{"compound": "a free-standing (011) film of 8 cation layers cut from monoclinic (P21/c) HfO2", "system": "with 1 × (O added as a peroxide) on each face per 37 Å² cell", "method": "r²SCAN+rVV10", "remark": "not checked against measurements", "ECoN in cation layer 1 from the surface (mean of both sides)": 5.5, "ECoN in cation layer 2 from the surface (mean of both sides)": 6.4, "ECoN in cation layer 3 from the surface (mean of both sides)": 6.8, "ECoN in cation layer 4 from the surface (mean of both sides)": 6.8}